Simulation summary

Crystal	Symmetry	System	Theory	Remark	Result	expt.
GaAl2PAs2	P3m1	-	GGA-PBEsol	-	formation enthalpy -0.43 eV per atom	-
Ga5Al2As7	#8	neutral Ga vacancy (site 4 of 5), 42-atom simulation cell	GGA-PBEsol	-	mean outward NN displacement Δr around the defect -0.254 Å; maximum atomic displacement in the host lattice 0.309 Å	-
ZrSe3 (zirconium triselenide)	-	P atom occupying a Se lattice site (4-fold site) in a sheet, 1 of 24 replaced	r2SCAN+rVV10	-	vacuum work function 5.65 eV	-
NbVO5	#8	-	r2SCAN meta-GGA	-	unit cell dimension a 12.31 Å; unit-cell parameter b 3.705 Å; lattice constant c 4.012 Å; D_calc 4.063 g/cm^3; mean NN distance 1.767 Å; β (conventional cell) 90.79 deg	-
BaSi	Cmcm	-	SCAN	doubtful	average Fermi velocity 3.319 10⁵ m/s	-
W2CrMoO12	#38	-	PET-MAD-S 1.6 (machine-learned potential)	doubtful: the cell and its end members may not have kept one structure	mixing energy relative to WMoO6 and WCrO6 in the Pmm2 structure 14.79 meV per atom	-
PdNiGe2	Pmn21	(010) surface, 11.2 Å film	GGA-PBEsol	-	mean NN distance 2.408 Å; slab thickness between the outermost nuclei 10.13 Å; minimum atomic pair distance r_min 2.356 Å	-
ordered Ta0.5Nb0.5C	-	(110) film, approximately 11 Å thick, {100} in cubic notation	GGA-PBEsol	-	unit cell dimension a 4.431 Å; unit-cell parameter b 4.449 Å; mean NN distance 2.167 Å; distance between the outermost atomic planes 9.041 Å	-
(111)-oriented VPt3 surface	#221	8.9-Å-thick slab	GGA-PBEsol	-	calculated bandgap 0.00 eV	-
(11-20)-oriented WC-type niobium nitride surface	#187	5.9-Å-thick slab	GGA-PBE	-	vacuum work function 3.57 eV	NbN (phase not stated): work function = 3.92 eV
In3PAs2	I-4m2	neutral As interstitial, under -1.5% of biaxial strain in the (001) plane, 30-atom cell, from the pure elements	SevenNet-0+D3(BJ) (machine-learned potential)	-	defect formation enthalpy ΔHf 2.03 eV	-
SrCaC2As4	#47	-	DFT-LDA	-	average DOS within approximately ±0.4 eV of the Fermi level 0.223 states/eV per atom	-
(010)-oriented Ta2NbCN2 surface	#38	18.2-Å-thick slab	DFT-LDA	-	γ_surf 3.82 J/m2	-
(11-20)-oriented ordered AlP0.5As0.5 surface	#156	7.9-Å-thick slab	vdW-DF-C09	-	conduction band minimum below the vacuum level 3.77 eV	-
(100)-oriented NbWO4 surface	#119	6.0-Å-thick slab	RPBE	-	average DOS within approximately ±0.2 eV of the Fermi level 0.458 states/eV per atom	-
ordered In0.4Al0.6P	#8	neutral Al vacancy (site 1 of 2), 30-atom simulation cell	DFT-LDA	doubtful: the moment doesn't fit the electron count, so bands are partly filled on this k-mesh	total magnetic moment per cell 0.731 μB; maximum site-projected spin moment 0.179 μB	-